First-principles data

* gas-phase reaction SiMe3(OEt) + HF → SiMe3F + EtOH: CCSD(T)//PBE0-D3(BJ) (remark: not checked against measurements) ΔrH(298 K) -42.1 kJ mol⁻¹
* reaction cod* → cyclo[CCH2CH2CHCHCH2CH2CH]* + H* on Ru(0001), cod: 1,5-cyclooctadiene: rev-vdW-DF2 (remark: not checked against measurements) reaction energy for separately adsorbed reactants and products -0.43 eV
* free pair of neutral carbon and technetium atoms, lowest state identified, spin-unrestricted SCF: scalar-relativistic r²SCAN (remark: spin-contaminated, so the true ground state's may differ) difference between the numbers of majority- and minority-spin electrons at 1.2 Å 1
* bare a-Al2O3, Cl atom (bonded to Al of the surface) of reacted HfCl4 (split into Cl3Hf (on Al and O) and Cl (on Al)), coverage 0.90 × 10¹⁴ cm⁻²: PBEsol ΔSCF on r²SCAN+rVV10 geometries (remark: not checked against measurements; one small patch, and a learned potential made the glass; other products may be lower) Cl 2p3/2 core-level shift (CLS) from the line of Cl bound to Hf in gas-phase HfCl4 -1.87 eV
* Y/Nb co-substituted Pca2₁ Hf0.5Zr0.5O2 (Y on 12.5% of cation sites, Nb on 12.5% of cation sites), fully relaxed, one Hf12Zr12Y4Nb4O64 special quasirandom structure (SQS), single-domain, x_1 along the long axis and x_3 along P, with P referenced to fluorite: r²SCAN+rVV10 (remark: not checked against measurements) stiffness coefficient C44 86 GPa, stiffness coefficient C55 83 GPa, stiffness coefficient C66 122 GPa
* dissociative electron ionisation of an isolated VO(OH)2 molecule giving neutral V(OH)2, O⁺ and 2 outgoing electrons: CCSD(T)//ωB97X-D3(BJ) (remark: not checked against measurements; a large triples correction) 0 K thermochemical threshold energy 19.77 eV
* the aqueous cleavage of the Ge-H bond of Ge(SiH3)(OH)2-H (a cluster model of SiGe) by F⁻, 3 further explicit waters, etchant at 1 mol/L, associative path: LC-ωPBE-D3(BJ)/SMD//B3LYP-D4 (remark: this method missed its lab check; ωB97M-V's barriers for Ge and SiGe are far above those from measured etch rates) overall free-energy barrier ΔG‡ (25 °C, largest climb from the reactants or any earlier minimum) 143.9 kJ mol⁻¹, lg(k/s⁻¹) per bond from Eyring theory at 25 °C and c(etchant) = 1 mol/L -12.4
* formation of cyclo[C(CH3)CH2CH2CHCH]* and H* from cyclo[C(CH3)CH2CH2CH2CH]* on the Ir(211) facet: r²SCAN+rVV10//rev-vdW-DF2 (remark: not checked against measurements) reaction energy for separately adsorbed reactants and products -0.71 eV
* zincblende InAs, palladium replacing indium: r²SCAN+rVV10 palladium Bader net charge at a total defect charge of 0 -0.09 e
* dissociative attachment process e + BF2(OH2) → F⁻ + BF(OH2) in the gas phase: CCSD(T)//ωB97X-D3(BJ) (remark: not checked against measurements; a ligand is only loosely held, with no true bond) 0 K thermochemical threshold energy 1.53 eV
* Sc_Al at the 180° (10-10) domain wall in wurtzite AlN, zigzag polarity inversion boundary (IDB*), +4% biaxial strain normal to [0001], defect charge 0 e, one defect for every 94 Å² of boundary: r²SCAN+rVV10 shortest bond distance around Sc at the energetically preferred domain-wall site 2.08 angstrom, QB(Sc), lowest-energy site at the wall 1.91 e, distance from Sc to its nearest bonded neighbour in the preferred domain 2.08 angstrom, Bader partial charge of the scandium atom in its preferred domain 1.91 e
* SiO2 on Si3N4, N atom (bonded to 3 Si at 1.67 to 1.84 Å; 1.8 Å from the defect's centre; 1.8 Å into the amorphous Si3N4 from the interface) at a Si dangling bond (backed by two N and one O) (charge 0; spin moment 1 μB; 0.7 Å into the amorphous Si3N4 from the interface) in a stack: DFT-HSE06 (remark: one small model of the interface) IAO partial charge on N in the ground state -1.10 e
* bare C54-phase TiSi2(001), O atom (bonded to Si and Ti of the surface) of reacted N2O (split into N2 (on Ti) and O (on Si and Ti)), coverage 0.64 × 10¹⁴ cm⁻²: r²SCAN ΔSCF on r²SCAN+rVV10 geometries (remark: its lab check passed, but had no case like this; the thin slab distorts; the surface is metastable, as it has a lower form; other products may be lower) BE(O 1s) relative to the Fermi edge with single-line experimental calibration 529.87 eV
* diamond cubic Si, interstitial carbon paired with interstitial hydrogen, charge +1, Cs symmetry, local vibrational mode: the 2nd highest of 7, a bend or wag of H across its bond to C: DFT-r2SCAN ν_harm 1073 cm⁻¹, harmonic frequency calculated in the 64-atom host supercell with one k-point 1087 cm⁻¹, harmonic LVM frequency (defect carbon as ¹³C instead of ¹²C) 1071 cm⁻¹
* (benzene)(1,3-cyclohexadiene)ruthenium adsorbed on amorphous SiO2 with 4.1 F per nm², coverage 0.69 per nm², intact: ωB97M-V//r²SCAN+rVV10 (remark: not checked against measurements; one small patch, and a learned potential made the glass; the surface is metastable, as it has a lower form) ΔE_ads (negative means binding) -0.76 eV
* a-InGaZnO4 (cooling rate 3 K/ps), In atom (bonded to 5 O at 2.07 to 2.27 Å), no defects, quench #1: LAK on r²SCAN geometries (remark: such values missed their lab check, which had only other elements; a learned potential made the glass) QCC C_Q for In-115 95 MHz
* GaN with 16.7% cation-site La doping in the layered-hexagonal (h-BN-type) phase, layers held planar, film constrained in plane to the (0001) net of the wurtzite phase, equibiaxial strain -2%, alloy modeled by one Ga40La8N48 SQS: DFT-PBEsol (remark: not checked against measurements) lattice constant a 3.250 angstrom, unit-cell edge c 5.887 angstrom
* clean strained Si(001)-(2×1), ε∥ = −1.5%, reaction Ga (adatom) + Si (top layer) → Ga (top layer) + Si (adatom) (incorporation of an adatom), surface cell area 2.29 nm²: r²SCAN+rVV10 average bond length between the Ga adatom and the host atoms 2.59 angstrom, mean length of the bonds between gallium in the uppermost layer and neighbouring host atoms 2.37 angstrom
* a-InGaZnO (In:Ga:Zn = 3:1:2), O atom (bonded to 2 Ga and 1 Zn at 1.82 to 1.94 Å), no defects, quench #1: HSE06 on r²SCAN geometries (remark: such values missed their lab check; a learned potential made the glass) C_Q (e²qQ/h) of ¹⁷O 6.08 MHz
* m-HfO2, nitrogen replacing oxygen, charge 0, spin 1/2, on the O site with 3 Hf at a mean 2.08 Å, about C1 symmetry, nucleus: N with 3 Hf at 2.10 to 2.18 Å, part of the defect and with the most spin: DFT-HSE06 (remark: this charge is never the stable one) ¹⁴N principal hyperfine coupling constant (smallest in magnitude) -19.6 MHz, intermediate-magnitude principal value of the ¹⁴N hyperfine tensor -20.3 MHz, principal ¹⁴N hyperfine coupling constant of largest magnitude 88.6 MHz, core contribution to A_iso(¹⁴N) -36.3 MHz
* [Ir(OH)4(H2O)2]⁻ dissolved in water, octahedral, spin multiplicity 1: ωB97M-V/SMD//B3LYP-D4 with 12 explicit outer waters mean net charge of the outer water shell from IAO population analysis -0.53 e
* AlN(0001) surface with 75% of the surface Al sites terminated by NH2 and 25% by NH3, band of the antisymmetric deformation of NH3 bonded to Al (mixed with the scissor of NH2 bonded to Al; 7 modes per cell), 1.0 nm² supercell: r²SCAN+rVV10 (remark: the slab has an unscreened polarization field) proportion of the band due to the named motion 80 %
* gaseous SeO(OH)2, name: dihydroxooxoselenium: ωB97X-D3(BJ) Se Hirshfeld charge 0.59 e, net Hirshfeld charge on the single-atom oxygen ligand of the central selenium -0.41 e, Hirshfeld charge on each OH ligand -0.09 e
* Mo_Ru in RuSi(110) (CsCl type, Ru/Si termination, depth 4.2 Å): RPBE on rescaled rev-vdW-DF2 geometries (remark: the same calculation in rev-vdW-DF2 missed its lab check on pure metals) substitution energy of Mo for Ru relative to bulk Mo and bulk Ru 1.11 eV